Calculated properties

Calculations on the Va$_\text{Al}$-N$_\text{i}$ associate in Al$_{2}$Lu in Fd$\bar{3}$m, cubic with PBEsol + defect scattering theory (remark: not checked against measurements) yield a residual resistivity per atomic percent in the dilute limit of 44.9 μΩ cm per at.%. Calculations on interstitial O next to a vacancy of Si in LaSi2 in I41/amd with PBEsol + defect scattering theory (remark: not checked against measurements) yield an average residual resistivity per at.% over crystal directions, dilute limit of 29.2 μΩ cm per at.%.